Computed values

## GaInZnO4 (R3m), Ag_In, ordered model, neutral, 2 unpaired electrons, 1e20 defects/cm³
HSE06 (partly with r²SCAN force constants) + T-matrix and Boltzmann transport results
remark: the same calculation in r2SCAN missed its lab check; leaves out scattering by the defect's spin or reorientation; the change in the bonds probably reaches beyond the atoms calculated; the real, disordered material conducts heat much less well
average phonon-defect relaxation rate 1/τ at 0.5 THz, force-constant change only: 0.0099 ns⁻¹
average phonon-defect relaxation rate 1/τ at 1 THz, force-constant change only: 0.15 ns⁻¹
average phonon-defect relaxation rate 1/τ at 1.5 THz, force-constant change only: 0.98 ns⁻¹
average phonon-defect relaxation rate 1/τ at 2 THz, force-constant change only: 2.3 ns⁻¹
average phonon-defect relaxation rate 1/τ at 3 THz, force-constant change only: 56 ns⁻¹
average phonon-defect relaxation rate 1/τ at 4 THz, force-constant change only: 9.9 ns⁻¹

## monoclinic Ga2O3, Fe_Ga, octahedral Ga site, charge +1, 2 unpaired electrons, no free-carrier scattering, 1e20 defects/cm³
r²SCAN + T-matrix and Boltzmann transport results
remark: this method missed its lab check on dopants that give free carriers; the defect's scattering is probably a little low; leaves out scattering by the defect's spin or reorientation; the change in the bonds probably reaches beyond the atoms calculated
average phonon-defect relaxation rate 1/τ at 1.5 THz, force-constant change only: 0.43 ns⁻¹
average phonon-defect relaxation rate 1/τ at 2 THz, force-constant change only: 1.9 ns⁻¹
average phonon-defect relaxation rate 1/τ at 3 THz, force-constant change only: 7.0 ns⁻¹
average phonon-defect relaxation rate 1/τ at 4 THz, force-constant change only: 29 ns⁻¹
average phonon-defect relaxation rate 1/τ at 6 THz, force-constant change only: 35 ns⁻¹